Calculated properties

## Si(100)-(2×1), with one H on each dimer atom, O atom (in CH3O2; bonded to H and C) of reacted HCOOH (turned into CH3O2 (with H from the slab, on Si)), coverage 0.85 per nm²
r2SCAN ΔSCF on r2SCAN+rVV10 geometries results
remark: not checked against measurements; other products may be lower
XPS chemical shift of O 1s vs. O bonded to H and C in the free HCOOH molecule: -3.13 eV
initial-state part of the O 1s shift (relative to O bonded to H and C in gaseous HCOOH): -1.02 eV
final-state (screening) part of the O 1s shift (relative to O bonded to H and C in gaseous HCOOH): -2.11 eV

## a-SiO2 (4.1 Si-CH3/nm²), O atom (bonded to C and Hf, and to Si of the surface) of intact adsorbed Hf(OMe)4, surface coverage 0.69 nm⁻²
PBEsol ΔSCF on r2SCAN+rVV10 geometries results
remark: not checked against measurements; one small patch, and a learned potential made the glass
O 1s BE shift (ref. O bound to C and Hf in Hf(OMe)4 vapor): 0.82 eV

## amorphous InGaZnO4, O atom (of a hydroxyl; neighbours In at 2.19 Å (which has 6 O), In at 2.27 Å (5 O); H at 0.981 Å; 0.98 Å from the defect) at interstitial H (charge -1; as a hydroxyl; nearest metals Ga at 2.4 Å, In at 2.5 Å, In at 2.7 Å, In at 2.9 Å and In at 3.1 Å)
LAK ΔSCF on r2SCAN geometries results
remark: a learned potential made the glass; metals trap two of the electrons, and in HSE06 such forms are almost never as stable as charge +1; includes a lasting rearrangement of the glass; without the cell's charged background, about 0.2 eV higher per unit of positive charge
O 1s XPS binding energy shift vs. the mean over O atoms in the defect-free film: 1.17 eV

## non-crystalline Al2O3 layer over a non-crystalline InGa3Zn2O8 underlayer, O atom (bonded to 2 Ga at 1.85 to 1.89 Å and 1 Zn at 2.07 Å; 1.0 Å into the amorphous InGa3Zn2O8 from the interface) in a stack
PBEsol ΔSCF on HSE06 geometries results
remark: atoms' shifts narrowly missed their lab check; one small model of the interface
oxygen 1s binding energy minus its average over the interior of the amorphous InGa3Zn2O8 layer: -0.17 eV
O 1s binding energy shift without final-state screening, measured from the average line inside the amorphous InGa3Zn2O8: -0.29 eV
final-state contribution to the O 1s core-level shift relative to the mean line inside the amorphous InGa3Zn2O8: 0.12 eV

## 1 ML H(fcc)/Ru(0001), O atom (in H2O2; bonded to H and O, and to Ru of the surface) of reacted O3 (split into H2O2 (with H2 from the slab, on Ru) and O (on Ru)), surface coverage 0.99 nm⁻²
r2SCAN ΔSCF on r2SCAN+rVV10 geometries results
remark: not checked against measurements; other products may be lower
O 1s core-electron binding energy shift (ΔCEBE) from O-bound O in O3 vapor, vacuum-referenced by adding the adsorbate-free surface's work function: -3.79 eV
O 1s BE shift due to initial-state effects (reference: O attached to one O in an isolated O3 molecule, after addition of the work function of the surface without adsorbate): -0.36 eV
final-state contribution ΔE_final to the O 1s BE shift from O bonded to a neighboring O in gaseous O3 (vacuum-referenced by adding the adsorbate-free surface's work function): -3.43 eV

## TiN(001)/amorphous HfO2/TiN(001) with an excess of 5.2 O atoms nm⁻², O atom (bonded to 4 Hf at 2.03 to 2.54 Å; 0.2 Å from the defect's centre; 4.2 Å into the amorphous HfO2 from the electrode's outer plane) at an O vacancy (4.2 Å into the amorphous HfO2 from the electrode's outer plane) in a stack
r2SCAN ΔSCF results
remark: atoms' shifts narrowly missed their lab check; one small model of the interface; the stack has a lower, rebuilt form; includes a wider rearrangement of the stack; atoms move off their sites; the defect has rebonded away from its first site
ΔBE (O 1s, same atom, with defect minus without): 0.31 eV

## baddeleyite-type HfO2, O–W defect pair (O_i–W_Hf), charge 0, atom: O with 1 W at 1.97 Å, 2 Hf at 2.22 to 2.28 Å and 4 O at 2.26 to 2.51 Å, part of the defect
r2SCAN ΔSCF results
remark: such values missed their lab check
ΔEB(O 1s) relative to the perfect-crystal O site average: -0.47 eV
initial-state term of ΔEB(O 1s) (reference: mean over O sites in the perfect lattice): 0.02 eV
screening contribution to the O 1s binding-energy shift vs. the oxygen site average in the pristine crystal: -0.49 eV

## SiO2/Si(110), O atom (bonded to 2 Si at 1.61 to 1.62 Å with an angle of 153°; 2.5 Å from the defect's centre; 4.9 Å into the amorphous SiO2 from the interface) at an O vacancy (charge 0; 5.5 Å into the amorphous SiO2 from the interface) in a stack
HSE06 ΔSCF results
remark: atoms' shifts narrowly missed their lab check; one small model of the interface
ΔBE (O 1s, same atom, with defect minus without): -0.12 eV